When a Ga atom (neighbours O at 1.84, 1.84 and 1.93 Å; H at 1.55 Å; nearest metal Ga at 2.70 Å; 1.55 Å from the defect) at an O vacancy with one H 3.4 Å away (charge +1; as H on metal; the missing O was bonded to 2 Ga and 1 Zn; the metals nearest to the vacant site are Ga at 1.7 Å, Ga at 2.0 Å, Zn at 2.1 Å, Ga at 3.3 Å and Zn at 3.4 Å) in amorphous Ga-Zn oxide (Ga:Zn = 2:1) is calculated with r2SCAN meta-GGA (remark: not checked against measurements; a learned potential made the glass; without the cell's charged background, about 0.2 eV higher per unit of positive charge; with the core hole its sign may differ), the initial-state Ga 1s core-level shift (CLS) from the mean Ga binding energy in the defect-free film is -0.21 eV and the ΔEB(Ga 1s, initial state) with respect to the same site in the defect-free cell is -0.62 eV. When a Ga atom (bonded to 4 O; 3.35 Å from the defect) at an O vacancy holding two H (charge 0; as two H on metals; the missing O was bonded to 2 Ga and 1 Zn; nearest metals Ga at 1.8 Å, Zn at 2.0 Å, Zn at 3.0 Å, Zn at 3.1 Å and Ga at 3.2 Å) in amorphous GaZnO_x (Ga/Zn = 1/1) is calculated with r2SCAN meta-GGA (remark: not checked against measurements; a learned potential made the glass; includes a lasting rearrangement of the glass; with the core hole its sign may differ), the initial-state Ga 1s core-level shift (CLS) from the mean Ga binding energy in the defect-free film is -0.09 eV and the ΔEB(Ga 1s, initial state) with respect to the same site in the defect-free cell is -0.06 eV. We ran r2SCAN meta-GGA on a Ga atom (bonded to 6 O; to 5 O without the defect; 3.89 Å from the defect) at an O vacancy holding one H (charge -1; as H on metal; the missing O was bonded to 2 In and 2 Ga; nearest metals Ga at 1.8 Å, In at 2.4 Å, Ga at 2.5 Å, In at 3.1 Å and In at 3.3 Å) in amorphous In-Ga-Zn oxide (In:Ga:Zn = 2:3:1) (remark: not checked against measurements; a learned potential made the glass; it may ionize in a larger cell; metals trap two of the electrons, and in HSE06 such forms are almost never as stable as charge +1; without the cell's charged background, about 0.2 eV higher per unit of positive charge; with the core hole its sign may differ) and found that its initial-state Ga 1s core-level shift (CLS) from the mean Ga binding energy in the defect-free film is 0.33 eV and its ΔEB(Ga 1s, initial state) with respect to the same site in the defect-free cell is 0.57 eV.